First-principles data

We ran DFT (r2SCAN) on Cs₂CaPbH₆ (space group P4/mmm) and found that its volume per atom is 20.0 A^3/atom. We ran DFT (r2SCAN) on Lu₂NiPd (space group R3̄m) and found that its volume per atom is 18.8 A^3/atom.